Compound	System	Theory	Remark	per-bond log10 TST rate (rate in s⁻¹) for 1 M etchant at T = 80 °C
Si–Si bond breaking by HF attack on SiH(SiH3)2-SiH3 in water (cluster model for Si)	2 additional explicit water molecules, 1 M etchant, direct pathway without adduct formation	PBE0-D3(BJ)/SMD//B3LYP-D4	this method missed its lab check; the change with temperature is unreliable	-8.9